Computed values

- ScW (space group No. 65): DFT (r2SCAN) magnetization M 0.00 μ_B/atom
- Y3Rh2Sb3 (space group C2/m): DFT (r2SCAN) magnetization M 0.00 μ_B/atom
- YMn3O5 (space group No. 166): DFT (r2SCAN) magnetization M 0.00 μ_B/atom
- Ba2HfIrO6 (space group No. 166): DFT (r2SCAN) (remark: the magnetic order is undecided) magnetization M 0.03 μ_B/atom
- Y2Cr3S12 (space group P-1): DFT (r2SCAN) magnetization M 0.00 μ_B/atom
- Li2GeIrO6 (space group No. 34): hybrid DFT (HSE06) magnetization M 0.00 μ_B/atom
- In2NbO5 (space group No. 13): DFT (r2SCAN) magnetization M 0.00 μ_B/atom
- Au3IrOF4 (space group No. 2): DFT (r2SCAN) magnetization M 0.00 μ_B/atom
- FeRuPd2 (space group No. 139): DFT (r2SCAN) magnetization M 1.48 μ_B/atom
- ZnGaAlO4 (space group Imma): DFT (r2SCAN) magnetization M 0.00 μ_B/atom
- V3Mn3C (space group No. 227): DFT-PBEsol magnetization M 0.29 μ_B/atom
- Cu7O3 (space group No. 10): DFT (r2SCAN) magnetization M 0.00 μ_B/atom
- TiRu2 (space group No. 139): DFT (r2SCAN) magnetization M 0.00 μ_B/atom
- NaZnBi6 (space group No. 11): DFT (r2SCAN) magnetization M 0.00 μ_B/atom
- In2CrTe6 (space group C2/m): r2SCAN+rVV10 magnetization M 0.44 μ_B/atom
- Cs3PdO2 (space group No. 136): DFT (r2SCAN) (remark: the magnetic order is undecided) magnetization M 0.17 μ_B/atom
- MoMnCo2B2 (space group No. 11): DFT (r2SCAN) magnetization M 0.00 μ_B/atom
- GaHfN (space group Cmcm): DFT (r2SCAN) magnetization M 0.00 μ_B/atom
- Tl2Sb4Te (space group R-3m): r2SCAN+rVV10 magnetization M 0.00 μ_B/atom
- NaCuTe (space group P4/nmm): r2SCAN+rVV10 magnetization M 0.00 μ_B/atom
- Co3Sn3As4 (space group Fm-3m): r2SCAN+rVV10 magnetization M 0.00 μ_B/atom
- cesium cyanide (CsCN) (space group No. 160): SCAN magnetization M 0.00 μ_B/atom
- TiMo6Se6S2 (space group No. 148): DFT (r2SCAN) magnetization M 0.00 μ_B/atom
- K5BaNb6O18 (space group No. 164): DFT (r2SCAN) magnetization M 0.00 μ_B/atom
- FeGa2Al (space group No. 14): DFT (r2SCAN) magnetization M 0.00 μ_B/atom
- zirconium dioxide (ZrO2) (space group No. 143): DFT (r2SCAN) magnetization M 0.00 μ_B/atom
- La2NiSnS6 (space group No. 31): r2SCAN+rVV10 magnetization M 0.00 μ_B/atom
- GaRhF6 (space group No. 12): DFT (r2SCAN) magnetization M 0.00 μ_B/atom
- KHgAs (space group No. 194): r2SCAN+rVV10 magnetization M 0.00 μ_B/atom
- Nb2Se3 (space group P6322): DFT (r2SCAN) magnetization M 0.00 μ_B/atom
- Rb2(NH2)Cl (space group No. 166): r2SCAN+rVV10 magnetization M 0.00 μ_B/atom
- Au2HfO5 (space group No. 14): DFT (r2SCAN) magnetization M 0.00 μ_B/atom